Computed values

[HSE12] Mg-Ru-Pt compound Mg2RuPt9 (#123), Ir_Pt (site 3 of 4), 1 out of 18: near-Fermi-level density of states (DOS, window half-width ≈ 0.4 eV) = 0.502 states/eV per atom
[HSE12s] ordered Mg0.25Cd0.75Te (#6): theoretical width of the largest electronic gap close to E_F = 1.975 eV, theoretical HOMO-LUMO gap = 1.975 eV
[r2SCAN+SOC] La3GeN (#12), neutral H_i, vs. pure elements, 30 atoms/cell (remark: doubtful: it includes the strain energy of another functional's geometry): E_form = -0.24 eV
[r2SCAN] Pd-Rh-Ni compound Pd2Rh2Ni (#8): D_calc = 11.40 g/cm^3, ⟨d_NN⟩ = 2.650 Å, cell length a = 8.527 Å, lattice parameter b = 3.795 Å, c-axis length = 6.035 Å, lattice parameter β (conventional cell) = 134.6 degrees
[r2SCAN] hafnium zirconium nitride (Hf3Zr2N4) (#12), (110) facet, 6.0 Å thin film: work function φ = 3.48 eV
[PBEsol] Co-Cu-Al compound CoCu4Al5 (#12), (010) facet, 6.0 Å thin film: work function φ = 4.73 eV
[SevenNet-0 (machine-learned potential)] cesium sodium magnesium antimonide (CsNaMg2Sb2) (#12): mean atomic volume = 33.7 Å³/atom
[PBEsol] platinum gallium germanide (PtGaGe) (#216), neutral Ge_Pt, vs. pure elements, 24 atoms/cell (remark: doubtful): E_form = 1.98 eV
[revM06] RbLiH2Cl4 (I222): mean atomic volume = 22.6 Å³/atom
[r2SCAN] Nb-Mo-Cu-Al compound NbMoCu2Al8 (#149), neutral V_Al (next to 6 Al, 3 Cu and 3 Nb), vs. pure elements, 36 atoms/cell: E_form = 0.90 eV
[PBEsol+DMFT] sodium ruthenium hydride (Na4RuH6) (#167): highest long-lived on-site d-electron moment in the paramagnetic (PM) phase = 0.014 μB, largest instantaneous d-shell moment m_inst = 1.177 μB
[BEEF-vdW] ordered Zr0.5Ti0.5Se2 (#10), Sb_Zr, 1 out of 4: near-Fermi-level density of states (DOS, window half-width ≈ 0.4 eV) = 0.291 states/eV per atom
[vdW-DF-cx] Bi3SbTe2 (#15), (010) facet, 7.0 Å thin film (remark: doubtful: it includes the strain energy of another functional's geometry): specific surface energy = 0.53 J/m2
[MS-PBEl] V-W-Rh-Pt compound VWRhPt (#47): near-Fermi-level density of states (DOS, window half-width ≈ 0.4 eV) = 0.583 states/eV per atom
[r2SCAN+D3(BJ)] zirconium telluride (Zr2Te) (#12), (100) facet, 15.2 Å thin film: near-Fermi-level density of states (DOS, window half-width ≈ 0.2 eV) = 0.856 states/eV per atom
[PBEsol] Ti2Ge (P4/nmm), Hf substituting for Ti (5-fold site), 1 in 16: near-Fermi-level density of states (DOS, window half-width ≈ 0.4 eV) = 0.867 states/eV per atom
[PBEsol] Au2Ag8Zn, (001) film, about 12 Å thick (on the ordered crystal's own axes), with Cd for the outermost Ag: near-Fermi-level density of states (DOS, window half-width ≈ 0.2 eV) = 0.299 states/eV per atom
[PBEsol] titanium vanadium germanide (Ti2VGe2) (#127), (100) facet, 13.1 Å thin film: near-Fermi-level density of states (DOS, window half-width ≈ 0.2 eV) = 0.726 states/eV per atom, spin polarisation in the vicinity of the Fermi level = -9.94 %, maximum atom-resolved spin moment = 1.154 μB
[PBEsol] Pt-Cu compound Pt3Cu2 (#83), neutral V_Cu, supercell of 30 atoms: near-Fermi-level density of states (DOS, window half-width ≈ 0.4 eV) = 0.972 states/eV per atom
[PBEsol] beryllium zinc sulfide (BeZn3S4) (#215): m_h* (harmonic average over directions) = 0.453 m_e, G_H = 40.47 GPa, isotropic Young's modulus in the Voigt–Reuss–Hill (VRH) scheme = 104.5 GPa, stiffness matrix element C11 = 118.0 GPa, stiffness matrix element C12 = 65.82 GPa, stiffness matrix element C44 = 54.34 GPa
[HSE06] Ta2NbCN2 (P3m1), (11-20) surface, 7.4 Å film: theoretical E_gap = 0.00 eV
[r2SCAN] Zr8N3O2 (#12), (110) facet, 5.5 Å thin film: ⟨d_NN⟩ = 2.175 Å, separation of the film's two opposite outermost atomic planes = 3.732 Å, shortest nearest-neighbor distance = 2.133 Å
[vdW-DF-C09] 1T-SiTe2 (P-3m1), C substituting for Si, 1 in 9 (remark: doubtful: it includes the strain energy of another functional's geometry): ΔE_sub = 3.83 eV
[HSE06] Ta5Mo2 (I4/mmm), (001) surface, 11.4 Å film: near-Fermi-level density of states (DOS, window half-width ≈ 0.2 eV) = 0.546 states/eV per atom
[r2SCAN] Co-Pt compound CoPt8 (#139): cell length a = 8.307 Å, c-axis length = 3.898 Å, D_calc = 20.00 g/cm^3, ⟨d_NN⟩ = 2.717 Å, shortest nearest-neighbor distance = 2.699 Å
[r2SCAN] SrHgO2 (R-3m), Bi substituting for Hg, 1 in 7: ΔE_sub = 0.24 eV
[HSE06+D3(BJ)] TaWS2Se2 (Cm), sheet, 2 layers: theoretical E_gap = 0.00 eV
[HISS+SOC] Ir-Rh-In compound IrRh2In3, (010) film, slab thickness ca. 13 Å, Miller indices {110} referred to the underlying cubic lattice: near-Fermi-level density of states (DOS, window half-width ≈ 0.2 eV) = 0.358 states/eV per atom
[r2SCAN+rVV10] Si3C (Cmcm): near-Fermi-level density of states (DOS, window half-width ≈ 0.2 eV) = 0.080 states/eV per atom
[r2SCAN] rutile VO2 (#136): near-Fermi-level density of states (DOS, window half-width ≈ 0.4 eV) = 0.463 states/eV per atom, spin polarisation in the vicinity of the Fermi level = 99.59 %, maximum atom-resolved spin moment = 0.959 μB
[HSE12s] Ag8Sn (I4/mmm) (remark: doubtful): near-Fermi-level density of states (DOS, window half-width ≈ 0.4 eV) = 0.223 states/eV per atom
[revTPSS] Mg4SiGeO8 (#216): mean atomic volume = 9.8 Å³/atom